[DFT-r2SCAN] Ca2SnTe3 (I4/mmm): volume = 32.7 Å³ per atom
[DFT-r2SCAN] Cu₂₇Pb₂Sn₂₄Bi₄ (No. 12): magnetic moment = 0.00 μB per atom
[DFT-r2SCAN] ScHfW₃C₅ (No. 156): magnetic moment = 0.00 μB per atom
[DFT-r2SCAN] MgWN₂ (No. 186): computed band gap = 0.60 eV
[DFT-r2SCAN] InMo₃O₆ (No. 1): bulk modulus = 55 GPa
[r²SCAN+rVV10] RbCu(OH)₄ (No. 38): volume = 10.8 Å³ per atom
[r²SCAN+rVV10] CuSbP2 (I-42d): magnetic moment = 0.00 μB per atom
[DFT-r2SCAN] pyrochlore In₂Ru₂O₇(110) surface: ionization energy = 4.87 eV
[DFT-r2SCAN] SrTi3Sb4 (Fmmm): magnetic moment = 0.00 μB per atom
[r²SCAN+rVV10] HfGe₈Si₃Se₂₄(111̄) surface (No. 1) (remark: may be polar): surface energy = 0.56 J/m²
[DFT-r2SCAN] Ni₅Pt₁₀CuZn₃Al (No. 6): magnetic moment = 0.30 μB per atom
[DFT-r2SCAN] AgCu₃Mo₂Te₈ (No. 5): formation energy = -0.14 eV per atom
[DFT-r2SCAN] Zn₄Ti₃Ge₃O₁₆(100) surface (No. 2): surface energy = 1.33 J/m²
[DFT-HSE06] scheelite-type YAsO₄: computed least direct gap = 6.11 eV
[r²SCAN+rVV10] Co₄Ga₃Sn (No. 229) (remark: the magnetic order is undecided): largest atomic moment = 0.76 μB, magnetisation = 0.30 T, size of the spin polarisation at Fermi level = 20 %, lead of parallel spins over the best other order = 0.0 meV per magnetic atom
[r²SCAN+rVV10] Hg4CdTe5 (P21): formation energy = -0.19 eV per atom